| Formula | System | Functional | Remark | Result |
|---|---|---|---|---|
| amorphous SiO2 capacitor with W(110) electrodes and 1.8 excess O atoms per nm² | O atom (bonded to 2 Si at 1.62 to 1.65 Å with an angle of 141°; 1.9 Å from the defect's centre; 3.3 Å into the amorphous SiO2 from the electrode's outer plane) at an O vacancy (1.7 Å into the amorphous SiO2 from the electrode's outer plane) in a stack | LAK ΔSCF on r²SCAN geometries | atoms' shifts narrowly missed their lab check; one small model of the interface; the stack has a lower, rebuilt form; the oxide's binding energies are probably too high | O 1s BE (vs. EF, calibrated to one measured line) 531.99 eV |
| HfO2(-111) (monoclinic, hydroxylated, 2.3 terminal OH nm⁻² + 2.3 bridging OH nm⁻²) | surface O atom (bonded to 3 Hf, and to Al of the adsorbate; 1.1 Å below the adsorbate-free surface's top heavy atom) beside intact adsorbed AlMeCl2, adsorbate coverage of 0.76 per nm² | HSE06 ΔSCF on r²SCAN+rVV10 geometries | its lab check passed, but had no case like this; a bond of the surface opens | EB(O 1s) (adsorbate-free surface E_vac = 0, calibrated to one experimental line) 535.42 eV; O 1s chemical shift referenced to the substrate's own O 1s line 0.23 eV |
| hydroxylated monoclinic ZrO2(-111), with 4.5 bridging OH per nm² | O atom (bonded to H and C; donating an H bond to O) of intact adsorbed EtCOOH, coverage 0.75 per nm² | HSE06 ΔSCF on r²SCAN+rVV10 geometries | its lab check passed, but had no case like this; at best metastable, as a reacted form is lower; a bond of the surface opens | EB(O 1s) (adsorbate-free surface E_vac = 0, calibrated to one experimental line) 537.48 eV; O 1s chemical shift referenced to the substrate's own O 1s line 2.84 eV |
| bare zinc-blende ZnS(110) | O atom (bonded to H and C; donating an H bond to S) of intact adsorbed acetic acid, coverage 0.82 per nm² | r²SCAN ΔSCF on r²SCAN+rVV10 geometries | its lab check passed, but had no case like this | EB(O 1s) (adsorbate-free surface E_vac = 0, calibrated to one experimental line) 539.41 eV |
| orthorhombic Hf0.5Zr0.5O2 film between (001)-oriented tungsten electrodes, with 6.0 extra oxygen atoms per square nanometer | O atom (bonded to 3 W at 2.08 to 2.29 Å and 1 Zr at 2.22 Å; 1.4 Å from the defect's centre; 0.3 Å outside the electrode's outer plane that the polarization points towards) at a W vacancy (in the electrode's outer plane that the polarization points towards) in a stack | PBEsol ΔSCF on r²SCAN geometries | atoms' shifts narrowly missed their lab check; one small model of the interface; the stack has a lower, rebuilt form; includes a wider rearrangement of the stack; atoms move off their sites; the oxide's binding energies are probably too high | O 1s BE (vs. EF, calibrated to one measured line) 530.65 eV |
| AlN(0001) with 0.75 ML OH and 0.25 ML H2O together capping every top Al atom | surface O atom (bonded to Al, and to Si of the adsorbate; level with the adsorbate-free surface's top heavy atom) beside intact adsorbed SiH2Cl2, adsorbate coverage of 1.00 per nm² | r²SCAN ΔSCF on r²SCAN+rVV10 geometries | its lab check passed, but had no case like this; the slab has an unscreened polarization field; the surface is metastable, as it has a lower form; the slab's own field lowers the top's lines by roughly 0.55 eV against the substrate's; at best metastable, as a reacted form is lower; a bond of the surface opens | EB(O 1s) (adsorbate-free surface E_vac = 0, calibrated to one experimental line) 535.52 eV |
| ZnO(10-10) (wurtzite), fluorinated, 11.9 F per square nanometre | surface O atom (bonded to 2 Zn, and to Si of the adsorbate; 1.3 Å below the adsorbate-free surface's top heavy atom) beside reacted SiCl4 (split into Cl3Si (on O) and Cl (on Zn)), adsorbate coverage of 0.75 per nm² | r²SCAN ΔSCF on r²SCAN+rVV10 geometries | its lab check passed, but had no case like this; the surface is metastable, as it has a lower form; other products may be lower | EB(O 1s) (adsorbate-free surface E_vac = 0, calibrated to one experimental line) 538.47 eV; O 1s chemical shift referenced to the substrate's own O 1s line 1.30 eV; O 1s XPS shift due to initial-state effects, measured from the substrate's own peak 0.49 eV; O 1s XPS shift due to final-state effects, measured from the substrate's own peak 0.81 eV |
| Ir(111)-(2×2)-O (θ = 1/4, fcc sites) | surface O atom (bonded to Ir, and to Mo of the adsorbate; 0.9 Å above the adsorbate-free surface's top heavy atom) beside reacted MoOCl4 (split into Cl3MoO (on Ir and O) and Cl (on Ir)), adsorbate coverage of 0.98 per nm² | RPBE ΔSCF on r²SCAN+rVV10 geometries | its lab check passed, but had no case like this; other products may be lower | O 1s binding energy (referenced to the Fermi level, calibrated to one measured line) 530.34 eV |
| amorphous Al2O3 between TaN(001) electrodes with 4.8 more O per nm² | O atom (bonded to 3 Al at 1.77 to 2.11 Å; 2.1 Å from the defect's centre; 3.4 Å into the amorphous Al2O3 from the electrode's outer plane) at an O vacancy (2.0 Å into the amorphous Al2O3 from the electrode's outer plane) in a stack | PBEsol ΔSCF on r²SCAN geometries | atoms' shifts narrowly missed their lab check; one small model of the interface; the stack has a lower, rebuilt form; includes a wider rearrangement of the stack; the oxide's binding energies are probably too high | O 1s BE (vs. EF, calibrated to one measured line) 531.98 eV |
| pristine (0001) facet of hexagonal-phase La2O3 | surface O atom (bonded to 4 La; 0.6 Å below the adsorbate-free surface's top heavy atom) beside intact adsorbed pyridine, adsorbate coverage of 0.83 per nm² | r²SCAN ΔSCF on r²SCAN+rVV10 geometries | its lab check passed, but had no case like this; a little less sure, as it converged slowly | EB(O 1s) (adsorbate-free surface E_vac = 0, calibrated to one experimental line) 532.99 eV |
| hydroxylated α-Al2O3(0001), with 15.3 bridging OH per nm² | O atom (in CH3AlClO3; bonded to O and Al; accepting an H bond from O) of the adsorbed product of the step O-AlMeCl* + O3 → O-AlCl(OOOMe)* (earlier: AlMe2Cl monomer binds at O-H and loses Me as CH4), coverage 0.73 per nm² | PBEsol ΔSCF on r²SCAN+rVV10 geometries | its lab check passed, but had no case like this; the product may have lower forms; less sure, as electrons probably drifted into a level that the hole pulls down | EB(O 1s) (adsorbate-free surface E_vac = 0, calibrated to one experimental line) 536.17 eV; O 1s chemical shift referenced to the substrate's own O 1s line 1.83 eV |
| amorphous InGaZnO4 surface with OH at an areal density of 6.9 nm⁻² | O atom (in ClH2OSi; bonded to H and Si; donating an H bond to O) of the adsorbed product of the step O-SiHCl2* + H2O → O-SiHCl(OH)* + HCl (earlier: SiHCl3 binds at O-H and loses Cl as HCl), adsorbate coverage of 0.86 per nm² | r²SCAN ΔSCF on r²SCAN+rVV10 geometries | its lab check passed, but had no case like this; one small patch, and a learned potential made the glass; the surface is metastable, as it has a lower form; the product may have lower forms | EB(O 1s) (adsorbate-free surface E_vac = 0, calibrated to one experimental line) 536.67 eV; O 1s chemical shift referenced to the substrate's own O 1s line 2.12 eV; O 1s XPS shift due to initial-state effects, measured from the substrate's own peak 0.14 eV; O 1s XPS shift due to final-state effects, measured from the substrate's own peak 1.98 eV |